[PBEsol] Sc2RhN (space group P4mm): E_form = -1.48 eV/atom
[r2SCAN] Bi₂Pb₂O₇ (space group No. 9): E_form = -1.07 eV/atom
[optB86b-vdW] WNb₂O₆ (space group No. 136): E_form = -2.46 eV/atom
[r2SCAN] half-Heusler SnAuMg (space group No. 216): E_form = -0.47 eV/atom
[r2SCAN] Ti₄B₂C₂O (space group No. 187): E_form = -1.46 eV/atom
[r2SCAN] Tc₃V (space group No. 225): E_form = -0.09 eV/atom
[r²SCAN+rVV10] In₅AsSe₉ (space group No. 185): E_form = -0.59 eV/atom
[HSE06+D3] In₄MgSe₆ (space group No. 164): E_form = -0.78 eV/atom
[r2SCAN] Al₇Ga₃Mo₂ (space group No. 150): E_form = -0.22 eV/atom
[r²SCAN+rVV10] Bi₃In₄ (space group No. 63): E_form = 0.01 eV/atom
[r2SCAN] Ho2Cu2In (space group P4/mbm): E_form = -0.45 eV/atom
[r2SCAN] VH2 (space group I4/mmm): E_form = -0.29 eV/atom